{"compound": "TiNb5CN5", "space_group": "P3m1", "method": "r²SCAN+rVV10", "density of states within about 0.4 eV of the Fermi level [states/eV per atom]": 0.413}
{"compound": "VPt", "space_group": "P4/mmm", "method": "HISS", "density of states within about 0.4 eV of the Fermi level [states/eV per atom]": 0.445}
{"compound": "Ir2VNbO8", "space_group": "Immm", "method": "DFT (LDA)", "density of states within about 0.4 eV of the Fermi level [states/eV per atom]": 0.480, "largest spin moment on one atom [μB]": 0.000}
{"compound": "TaNbMo8", "space_group": "P-1", "method": "DFT-PBEsol", "density of states within about 0.4 eV of the Fermi level [states/eV per atom]": 0.520, "shear modulus (Hill average) [GPa]": 120.3, "Young's modulus (Hill average) [GPa]": 313.3, "highest zone-centre vibration of the computed cell [cm⁻¹]": 267.3, "energy of mixing from TaMo4 and NbMo4 in the I4/m structure [meV/atom]": 0.069, "Poisson's ratio (Hill average)": 0.302}
{"compound": "Sn3Co6V2Ti", "space_group": "Immm", "system": "pressurized to 8 GPa", "method": "r²SCAN+rVV10", "density of states within about 0.4 eV of the Fermi level [states/eV per atom]": 0.408, "spin polarisation near the Fermi level [%]": 97.44, "largest spin moment on one atom [μB]": 1.196}
{"compound": "Cr2Ru3Ir3", "space_group": "Fmmm", "method": "PBEsol+SOC", "density of states within about 0.4 eV of the Fermi level [states/eV per atom]": 1.014, "largest spin moment on one atom [μB]": 1.277, "largest orbital moment on one atom, in size [μB]": 0.031}
{"compound": "Ni4Cr", "space_group": "I4/m", "method": "MS2", "density of states within about 0.4 eV of the Fermi level [states/eV per atom]": 1.283}
{"compound": "Cu6TeSe6", "space_group": "R-3m", "method": "DFT-PBEsol", "density of states within about 0.4 eV of the Fermi level [states/eV per atom]": 0.407}
{"compound": "SnZnCo2", "space_group": "I4/mmm", "method": "TM", "density of states within about 0.4 eV of the Fermi level [states/eV per atom]": 0.621, "spin polarisation near the Fermi level [%]": 11.39, "largest spin moment on one atom [μB]": 0.499}
{"compound": "tetragonal HfH2", "method": "OFR2", "density of states within about 0.4 eV of the Fermi level [states/eV per atom]": 0.184}
{"compound": "Zn7STe6", "space_group": "R-3m", "method": "r²SCAN+SOC", "remark": "doubtful", "density of states within about 0.4 eV of the Fermi level [states/eV per atom]": 0.315}
{"compound": "MgZn3Zr4Rh4", "space_group": "I4mm", "method": "HSEsol", "density of states within about 0.4 eV of the Fermi level [states/eV per atom]": 0.431, "energy of mixing from MgZrRh and ZnZrRh in the P4/nmm structure [meV/atom]": -0.928}
{"compound": "SnV", "space_group": "Cmmm", "method": "DFT (r2SCAN)", "density of states within about 0.4 eV of the Fermi level [states/eV per atom]": 0.700}
{"compound": "Al4Co6VMn", "space_group": "I4/mmm", "method": "DFT (LDA)", "density of states within about 0.4 eV of the Fermi level [states/eV per atom]": 0.779, "spin polarisation near the Fermi level [%]": 9.80, "largest spin moment on one atom [μB]": 2.740}
{"compound": "hcp Au", "method": "r²SCAN+SOC", "density of states within about 0.4 eV of the Fermi level [states/eV per atom]": 0.322}
{"compound": "Al3Y", "space_group": "R-3m", "method": "rSCAN", "density of states within about 0.4 eV of the Fermi level [states/eV per atom]": 0.297}
{"compound": "AuZn", "space_group": "P-3m1", "system": "(3,3) superlattice", "method": "hybrid DFT (HSE06)", "density of states within about 0.4 eV of the Fermi level [states/eV per atom]": 0.230}
{"compound": "MnRh2In", "space_group": "R-3m", "method": "r²SCAN+rVV10", "density of states within about 0.4 eV of the Fermi level [states/eV per atom]": 0.438, "largest spin moment on one atom [μB]": 4.124}
{"compound": "SnZrSe4", "space_group": "P-1", "method": "HSE06+D3(BJ)", "density of states within about 0.4 eV of the Fermi level [states/eV per atom]": 0.095}
{"compound": "AlTa3C2 MAX phase", "system": "+0.5% [1-100] uniaxial strain", "method": "DFT-PBEsol", "density of states within about 0.4 eV of the Fermi level [states/eV per atom]": 0.201, "energy relative to the unstrained cell [meV/atom]": 0.372, "uniaxial stress, positive in tension [GPa]": 1.925}
{"compound": "Al3CuRu2", "space_group": "P4/mmm", "method": "DFT (LDA)", "density of states within about 0.4 eV of the Fermi level [states/eV per atom]": 0.400}
{"compound": "BaRhSi3", "space_group": "Fmm2", "method": "hybrid DFT (HSE06)", "density of states within about 0.4 eV of the Fermi level [states/eV per atom]": 0.344}
{"compound": "Rh9TiHf2", "space_group": "P-3m1", "method": "GAM", "density of states within about 0.4 eV of the Fermi level [states/eV per atom]": 1.020}
{"compound": "SnAu2Cu2Sc", "space_group": "Imm2", "method": "DFT (LDA)", "density of states within about 0.4 eV of the Fermi level [states/eV per atom]": 0.511}